Calculated properties

formula & symmetry & theory & depth of the other spin channel's band edge below the valence band maximum [eV] & E_CBM(opposite spin) − E_CBM [eV] \\
\hline
triclinic C10H18CuN6S2 & P-1, No. 2 & r2SCAN+rVV10 & 0.11 & 0.31 \\
tetragonal TaCs2Br2Cl4 & I4/mmm, No. 139 & r2SCAN+rVV10 & 2.74 & 0.38 \\
orthorhombic V4O9 & Cmmm, No. 65 & r2SCAN+U & 1.18 & 0.62 \\
monoclinic Mn3Ni2O8 & C2/m, No. 12 & r2SCAN+U & 0.11 & 0.43 \\
Cs2InNpBr6 & Pmmn & r2SCAN+U & 0.56 & 0.43 \\
C18H20CoN4O6 & P-1 & r2SCAN+rVV10 & 0.32 & 0.86 \\
monoclinic NbFr2F6 & C2/m, No. 12 & r²SCAN & 5.26 & 0.44 \\
Cs2CrBr2Cl2 & Cmce & r2SCAN+U+rVV10 & 1.83 & 2.02 \\
rhombohedral CoNiY2O6 & R-3, No. 148 & r2SCAN+U & 0.75 & 0.48 \\
rhombohedral Am3CmZr4O14 & R-3m, No. 166 & r²SCAN & 1.36 & 1.01 \\
monoclinic PuK2F7 & C2/c, No. 15 & r2SCAN+U & 0.35 & 0.97 \\
K2Cu5(OH)4Cl8·2H2O & Pc & r2SCAN+U & 0.08 & 0.22 \\
rhombohedral CrGeSe3 & R-3, No. 148 & r2SCAN+rVV10 & 0.10 & 0.13 \\
monoclinic Sc2CeNa3S6 & C2/m, No. 12 & r²SCAN & 1.96 & 0.05 \\
monoclinic Li2NiC2O6 & P21/c, No. 14 & r2SCAN+U & 0.76 & 1.66 \\
NaPbMoF6 & P-31c & r2SCAN+U & 1.76 & 0.15 \\